Simulation summary

HfMnPt2 (P4/mmm)
functional: WC
orbital magnetic moment of the most magnetic element: 0.014 Bohr magnetons

MnCo2Al (Fm-3m), (001)-plane biaxial strain: -0.75%
functional: GGA-PBEsol
orbital magnetic moment of the most magnetic element: 0.015 Bohr magnetons
E(ε) − E(0): 1.054 meV per atom
half-trace of the in-plane stress tensor (compression negative): -1.981 GPa

Fe3Al2Sn (P-3m1)
functional: DFT-LDA
orbital magnetic moment of the most magnetic element: 0.020 Bohr magnetons
Voigt-Reuss-Hill Poisson ratio ν_VRH: 0.271
polycrystalline longitudinal sound velocity: 6.681 km s⁻¹
S-wave velocity of the polycrystalline material: 3.747 km s⁻¹
θ_D from elastic constants: 540.2 K

BaCo2Ge (P63/mmc), P = 1.5 GPa
functional: r²SCAN
remark: doubtful
orbital magnetic moment of the most magnetic element: 0.055 Bohr magnetons

MnFe3Te4 (P-42m)
functional: r²SCAN
remark: doubtful
orbital magnetic moment of the most magnetic element: 0.050 Bohr magnetons

CoGaGe (P4/nmm)
functional: GGA-PBEsol
orbital magnetic moment of the most magnetic element: 0.027 Bohr magnetons
Voigt-Reuss-Hill Poisson ratio ν_VRH: 0.266
polycrystalline longitudinal sound velocity: 5.450 km s⁻¹
S-wave velocity of the polycrystalline material: 3.079 km s⁻¹
θ_D from elastic constants: 423.3 K

Mn4SnC2As (P-6m2), lattice fixed to that of Mn4GeC2As
functional: r²SCAN
remark: doubtful
orbital magnetic moment of the most magnetic element: 0.008 Bohr magnetons

MnCo (Pm-3m)
functional: DFT-LDA
orbital magnetic moment of the most magnetic element: 0.028 Bohr magnetons

FeCo2Ni (I-4m2), (001)-plane biaxial strain: -0.8%
functional: GGA-PBEsol
orbital magnetic moment of the most magnetic element: 0.049 Bohr magnetons
E(ε) − E(0): 1.295 meV per atom

CoRu2Sb (Fm-3m), (111)-plane biaxial strain: +1%
functional: rVV10
orbital magnetic moment of the most magnetic element: 0.138 Bohr magnetons
E(ε) − E(0): 3.217 meV per atom
half-trace of the in-plane stress tensor (compression negative): 3.351 GPa

ScMnPt2 (P4/mmm), (001)-plane biaxial strain: -2.4%
functional: WC
orbital magnetic moment of the most magnetic element: 0.053 Bohr magnetons
half-trace of the in-plane stress tensor (compression negative): -6.226 GPa

Fe3Al (Fm-3m), +2% biaxial strain in the (111) plane, other dimensions held
functional: r²SCAN
remark: doubtful
orbital magnetic moment of the most magnetic element: 0.050 Bohr magnetons
E(ε) − E(0): 9.495 meV per atom
half-trace of the in-plane stress tensor (compression negative): 6.089 GPa

ordered MnGe0.5Sn0.5 (P4/mmm), lattice fixed to that of Mn2GeAl
functional: GGA-PBEsol
orbital magnetic moment of the most magnetic element: 0.018 Bohr magnetons

CoCu2 (P-3m1), -3% biaxial strain in the (0001) plane
functional: DFT-LDA
orbital magnetic moment of the most magnetic element: 0.059 Bohr magnetons

TaCo (Pm-3m), (001)-plane biaxial strain: -1%
functional: SOGGA
remark: not the ground state
orbital magnetic moment of the most magnetic element: 0.090 Bohr magnetons
E(ε) − E(0): 1.727 meV per atom
half-trace of the in-plane stress tensor (compression negative): 0.379 GPa

MnCoFe2 (P4/mmm), -0.75% axial strain in the [001] direction
functional: GGA-PBEsol
orbital magnetic moment of the most magnetic element: 0.048 Bohr magnetons
E(ε) − E(0): 0.301 meV per atom
σ (uniaxial, tension positive): -1.158 GPa

FeNi2Ga (P4/mmm), P = 2.5 GPa
functional: GGA-PBEsol
orbital magnetic moment of the most magnetic element: 0.085 Bohr magnetons

MnCo7 (P-6m2)
functional: DFT-LDA
remark: doubtful
orbital magnetic moment of the most magnetic element: 0.028 Bohr magnetons
Voigt-Reuss-Hill Poisson ratio ν_VRH: 0.266
polycrystalline longitudinal sound velocity: 6.771 km s⁻¹
S-wave velocity of the polycrystalline material: 3.822 km s⁻¹
θ_D from elastic constants: 590.1 K

IrNi5 (P-62m), (0001)-plane biaxial strain: -1.5%
functional: r²SCAN
remark: doubtful
orbital magnetic moment of the most magnetic element: 0.054 Bohr magnetons
E(ε) − E(0): 7.618 meV per atom
half-trace of the in-plane stress tensor (compression negative): -7.820 GPa

TaMnIrNi (Pmmm), on the lattice of VMnIrNi
functional: WC
orbital magnetic moment of the most magnetic element: 0.024 Bohr magnetons

VCrMnGe (F-43m), -3.6% axial strain in the [110] direction
functional: GGA-PBEsol
remark: doubtful
orbital magnetic moment of the most magnetic element: 0.011 Bohr magnetons
E(ε) − E(0): 12.92 meV per atom
σ (uniaxial, tension positive): -9.055 GPa

MnRhCoGe (F-43m), -1% uniaxial strain along [111]
functional: DFT-LDA
orbital magnetic moment of the most magnetic element: 0.018 Bohr magnetons
E(ε) − E(0): 1.166 meV per atom
σ (uniaxial, tension positive): -3.090 GPa

TiMnFePt (F-43m), (001)-plane biaxial strain: +0.75%
functional: rVV10
orbital magnetic moment of the most magnetic element: 0.037 Bohr magnetons
E(ε) − E(0): 0.637 meV per atom
half-trace of the in-plane stress tensor (compression negative): 1.035 GPa

CrFe5Al2 (I4/mmm)
functional: GGA-PBEsol
orbital magnetic moment of the most magnetic element: 0.020 Bohr magnetons
Voigt-Reuss-Hill Poisson ratio ν_VRH: 0.278
polycrystalline longitudinal sound velocity: 7.176 km s⁻¹
S-wave velocity of the polycrystalline material: 3.981 km s⁻¹
θ_D from elastic constants: 594.0 K

bcc Fe (Im-3m), +3% biaxial strain in the (110) plane
functional: DFT-LDA
orbital magnetic moment of the most magnetic element: 0.059 Bohr magnetons
E(ε) − E(0): 24.39 meV per atom
half-trace of the in-plane stress tensor (compression negative): 11.66 GPa

TiFe2Al (P4/mmm)
functional: GGA-PBEsol
orbital magnetic moment of the most magnetic element: 0.024 Bohr magnetons

Co3Ru (P-6m2)
functional: GGA-PBEsol
orbital magnetic moment of the most magnetic element: 0.065 Bohr magnetons

MnCoLi2 (P4/mmm)
functional: rVV10
orbital magnetic moment of the most magnetic element: 0.022 Bohr magnetons

MoCo7 (P-6m2)
functional: DFT-LDA
orbital magnetic moment of the most magnetic element: 0.038 Bohr magnetons
Voigt-Reuss-Hill Poisson ratio ν_VRH: 0.290
polycrystalline longitudinal sound velocity: 6.798 km s⁻¹
S-wave velocity of the polycrystalline material: 3.698 km s⁻¹
θ_D from elastic constants: 562.7 K

AlB2-type CrB2 (P6/mmm)
functional: GGA-PBEsol
orbital magnetic moment of the most magnetic element: -0.015 Bohr magnetons

PtCo3 (Imm2)
functional: GGA-PBEsol
orbital magnetic moment of the most magnetic element: 0.072 Bohr magnetons
Voigt–Reuss–Hill shear modulus: 122.5 GPa
modulus of elasticity (Hill average): 315.4 GPa
Voigt-Reuss-Hill Poisson ratio ν_VRH: 0.288
polycrystalline longitudinal sound velocity: 5.594 km s⁻¹
S-wave velocity of the polycrystalline material: 3.055 km s⁻¹

CrFeIr2 (Pmmm), +3% equibiaxial strain in (001), other strain components zero
functional: GGA-PBEsol
remark: doubtful
orbital magnetic moment of the most magnetic element: 0.096 Bohr magnetons
E(ε) − E(0): 47.28 meV per atom
half-trace of the in-plane stress tensor (compression negative): 18.45 GPa